DFT results

r²SCAN+U run on Co4O(PO4)2Cl (P-1) finished: net moment = 0.12 μB/atom
DFT-r2SCAN run on B3Fe2Mn (P21/c, No. 14) finished: net moment = 1.03 μB/atom
DFT-r2SCAN run on cadmium telluride (P6422, No. 181) finished: net moment = 0.00 μB/atom
DFT-PBE run on Eu2I6V (R-3, No. 148) finished: net moment = 1.89 μB/atom
DFT-r2SCAN run on KNaMg2F6 (Fm-3m) finished: net moment = 0.00 μB/atom
DFT-r2SCAN run on AuGeMn2 (P4/mmm, No. 123) finished: net moment = 0.00 μB/atom
DFT-r2SCAN run on sodium hydride (P63/mmc, No. 194) finished: net moment = 0.00 μB/atom
DFT-r2SCAN run on LaAcGa2O6 (R32) finished: net moment = 0.00 μB/atom
DFT-r2SCAN run on F6FeIn (R-3, No. 148) finished: net moment = 0.00 μB/atom
DFT-r2SCAN run on NiO6PrTe (C2, No. 5) (remark: 4f moments left out) finished: net moment = 0.00 μB/atom
r²SCAN+U run on beryllium ferrite (Pnma, No. 62) finished: net moment = 0.00 μB/atom
DFT-PBE run on Ag3MnO4 (P-43n, No. 218) finished: net moment = 0.00 μB/atom
DFT-r2SCAN run on LiTiF4 (I41/a) finished: net moment = 0.17 μB/atom
r²SCANh run on AlSbTe (Pmc21, No. 26) finished: net moment = 0.00 μB/atom
DFT-r2SCAN run on FeMnO6Y2 (P21/c, No. 14) finished: net moment = 0.40 μB/atom
HSEsol run on BaSe4Y2 (P2/m, No. 10) finished: net moment = 0.00 μB/atom
DFT-PBE run on AlNaSn2 (I-42d, No. 122) finished: net moment = 0.00 μB/atom
DFT-r2SCAN run on AgCuF3 (I4/mcm) finished: net moment = 0.00 μB/atom
DFT-r2SCAN run on MnNi2Zr (Fm-3m, No. 225) finished: net moment = 1.27 μB/atom
DFT-r2SCAN run on La2Pt (R-3m, No. 166) finished: net moment = 0.00 μB/atom
DFT-r2SCAN run on Cd3Na8S7 (R3, No. 146) finished: net moment = 0.00 μB/atom
r²SCAN+rVV10 run on molybdenum tribromide (P-62m, No. 189) finished: net moment = 0.00 μB/atom
optB86b-vdW run on I4SSb4Se3 (Pm, No. 6) finished: net moment = 0.00 μB/atom
DFT-r2SCAN run on Na5O8SV (Pmn21, No. 31) finished: net moment = 0.00 μB/atom